Pt2Li (No. 227) by DFT (r2SCAN) -> permittivity at 633 nm (ε1) -21, permittivity at 633 nm (ε2) 28
ZnMg14Si (No. 38) by DFT (r2SCAN) -> states at the Fermi level per eV per atom of its element (Zn 3d) 0.008, states at the Fermi level per eV per atom of its element (Si 3p) 0.69
Ba2Bi3 (P4/mbm) by r2SCAN+rVV10 -> mean Bader basin volume (Ba) 30.4 Å³, mean Bader basin volume (Bi) 43.7 Å³
Pb2SeO4F2 (No. 15) by DFT (r2SCAN) -> shear modulus 17.6 GPa, Young's modulus 48.4 GPa, Poisson ratio 0.37, density 7.24 g/cm³, hydrostatic bulk modulus 64.2 GPa, universal anisotropy index 2.0
MgAu6Al5 (Cmmm) by DFT (r2SCAN) -> plasma frequency 7.52 eV, rms Fermi velocity 11.6 ×10⁵ m/s, resistivity times mean free path 10.8 ×10⁻¹⁶ Ω m², lowest plasma frequency 7.32 eV, highest plasma frequency 7.66 eV, resistivity times mean free path along best axis 10.4 ×10⁻¹⁶ Ω m²
CsLaCd2Cl8 (P-1) by r2SCAN+rVV10 -> volume 31 Å³ per atom
YSrS2 (No. 166) by DFT (r2SCAN) -> electrons per atom (filled shells, Y 4d) 2.1, electrons per atom (filled shells, S 3p) 5.0, band centre from the Fermi level (filled shells, S 3p) -4.99 eV
CuRaP2O7 (No. 2) by DFT (r2SCAN) -> volume 14 Å³ per atom
Mn2OF3 (No. 12) by r2SCAN+U -> states at the Fermi level per eV per atom of its element (Mn 3d) 0.20, states at the Fermi level per eV per atom of its element (O 2p) 0.21, states at the Fermi level per eV per atom of its element (F 2p) 0.037
Na2Sc2PaSe6 (C2/m) by r2SCAN+rVV10 -> sizes of spin moments (with spin-orbit coupling, Pa) 0.85 μB, net spin moment (with spin-orbit coupling) 0.93 μB per formula unit
Na4CrTi3S8 (R3m) by DFT (r2SCAN) -> field gradient Vzz (Cr) -0.87 ×10²¹ V/m², field gradient's asymmetry (Cr) 0.00, quadrupole coupling size (Cr) 3.17 MHz, highest NQR line (Cr) 1.58 MHz, field gradient Vzz (Ti) -3.45 ×10²¹ V/m², field gradient's asymmetry (Ti) 0.16
IrMn2S6 (No. 2) by r2SCAN+rVV10 -> mean Bader charge (Mn) 1.32 e, mean Bader charge (Ir) 0.65 e, mean Bader charge (S) -0.55 e
Na2Cs2P2Se6 (No. 12) by r2SCAN+rVV10 -> electrons per atom (filled shells, Cs 5p) 6.0, band centre from the valence band top (filled shells, Cs 5p) -8.00 eV, electrons per atom (filled shells, P 3p) 3.0, electrons per atom (filled shells, Se 4p) 4.7, band centre from the valence band top (filled shells, Se 4p) -1.87 eV
Pt3Si (No. 11) by DFT (r2SCAN) -> field gradient Vzz (Si) 2.77 ×10²¹ V/m², field gradient's asymmetry (Si) 0.74
Cr2BiSbO8 (No. 65) by r2SCAN+U -> net magnetic moment 0.0 μB per atom
CoHoGe (No. 62) by DFT (r2SCAN) -> quadrupole coupling size (Ge) 15.5 MHz, highest NQR line (Ge) 2.47 MHz